{"compound": "Tl2BeSnS4", "space_group": "I-4, No. 82", "method": "r2SCAN+SOC", "hole-band spin splitting [meV]": 0.00, "spin-orbit-induced spin splitting in the conduction band [meV]": 320}
{"compound": "Ru2Rh3", "space_group": "C2/m", "method": "r2SCAN", "modulus of rigidity [GPa]": 189, "Young's modulus E [GPa]": 469, "negative ratio of transverse to axial strain": 0.24, "mass per unit volume [g/cm^3]": 12.4, "bulk modulus under hydrostatic loading [GPa]": 303, "universal elastic anisotropy index": 0.29}
{"compound": "Mg6RhPt2", "space_group": "P-3m1", "method": "r2SCAN", "ε2 at 0.5 eV excluding the intraband (Drude) term": 54, "ε2 at 0.75 eV excluding the intraband (Drude) term": 55, "ε2 at 1 eV excluding the intraband (Drude) term": 44, "ε2 at 1.25 eV excluding the intraband (Drude) term": 25, "ε2 at 1.5 eV excluding the intraband (Drude) term": 18, "ε2 at 2 eV excluding the intraband (Drude) term": 13}
{"compound": "Cs6PoO6", "space_group": "R-3, No. 148", "method": "r2SCAN", "m*_DOS (electrons) [mₑ]": 0.60, "Nc at 300 K [per cm³]": 1.2e+19, "energy separation between the two lowest conduction bands [eV]": 1.41, "hole effective mass [mₑ]": 8.1, "hole density-of-states effective mass [mₑ]": 15, "VB effective density of states at 300 K [per cm³]": 1.5e+21}
{"compound": "BiZnO2I", "space_group": "P21/m, No. 11", "method": "HSE06", "calculated Eg^dir [eV]": 3.57, "calculated band gap in the presence of spin-orbit coupling [eV]": 2.76, "calculated minimum direct band gap with spin-orbit coupling [eV]": 2.92}
{"compound": "YRuIrB2", "space_group": "I-4m2", "method": "r2SCAN", "DOS(EF) (with SOC) [per eV per atom]": 0.20, "atomisation energy per atom including spin-orbit effects [eV/atom]": 6.49}
{"compound": "Mn2PdS4", "space_group": "Fd-3m, No. 227", "method": "r2SCAN", "average Bader charge of Mn [e]": 1.32, "average Bader charge of Pd [e]": 0.34, "average Bader charge of S [e]": -0.74}
{"compound": "Pd8Bi2S", "space_group": "Immm, No. 71", "method": "r2SCAN", "D(EF) [per eV per atom]": 0.48}